First-principles data

| crystal | space group | system | functional | remark | result |
|---|---|---|---|---|---|
| Sr3SnTe4 | P4/mmm | - | r2SCAN with spin–orbit coupling | The undoped crystal's own electrons and holes change the coefficient by 10 μV/K or more up to 10¹⁸ per cm³ at 900 K, and the second set's often at heavier doping and lower temperature too. Those values hang on the gap, and on giving electrons and holes the same relaxation time. r2SCAN usually makes a gap too narrow. HSE06 gives these bands a gap of 1.06 eV | conductivity-to-relaxation-time ratio (undoped, a direction, 600 K) 0.0036 ×10¹⁸ per Ω m s; conductivity-to-relaxation-time ratio (undoped, a direction, 900 K) 0.098 ×10¹⁸ per Ω m s; undoped conductivity σ along lattice vector c divided by scattering time τ at 600 K 1.2e-05 ×10¹⁸ per Ω m s; undoped conductivity σ along lattice vector c divided by scattering time τ at 900 K 0.00026 ×10¹⁸ per Ω m s |
| Ta2MoO6 | P-31m | - | r2SCAN+U | - | magnetic moment 0.00 μB/atom |
| thallium vanadium sulfide | I-43m, cubic | CB electrons | r2SCAN with spin–orbit coupling | - | Seebeck coefficient α for a doping density of 1e+18/cm³ at 300 K -717 μV/K; Seebeck coefficient α for a doping density of 1e+19/cm³ at 300 K -519 μV/K; Seebeck coefficient α for a doping density of 1e+20/cm³ at 300 K -323 μV/K; Seebeck coefficient α for a doping density of 1e+21/cm³ at 300 K -144 μV/K |
| potassium tetraamidozincate | P-1, triclinic | CB electrons | r2SCAN with spin–orbit coupling | - | Seebeck coefficient α for a doping density of 1e+18/cm³ at 600 K -480 μV/K; Seebeck coefficient α for a doping density of 1e+19/cm³ at 600 K -285 μV/K; Seebeck coefficient α for a doping density of 1e+20/cm³ at 600 K -115 μV/K |
| α-Sm2S3 | Pnma | at 300 K | r2SCAN meta-GGA | - | median mean free path of heat carriers 25 nm; median speed of heat-carrying phonons 2.4 km/s; median relaxation time τ of the heat carriers 9.7 ps |
| Ca3MgMnO6 | R-3c | - | r2SCAN+U | - | Ca phonon band center 227 cm⁻¹; Mg phonon band center 324 cm⁻¹; Mn phonon band center 359 cm⁻¹; O phonon band center 413 cm⁻¹ |
| Ca₆Se₅Te | C2/m, monoclinic | - | r2SCAN+rVV10 | without LO-TO splitting | maximum zone-center phonon frequency (no LO-TO splitting) 256 cm⁻¹ |
| AsBi₃S₆ | Cmc2₁, orthorhombic | hole-type charge carriers | HSE06 with spin–orbit coupling | - | Seebeck coefficient α for a doping density of 1e+18/cm³ at 600 K 721 μV/K; Seebeck coefficient α for a doping density of 1e+19/cm³ at 600 K 523 μV/K; Seebeck coefficient α for a doping density of 1e+20/cm³ at 600 K 325 μV/K; Seebeck coefficient α for a doping density of 1e+21/cm³ at 600 K 127 μV/K |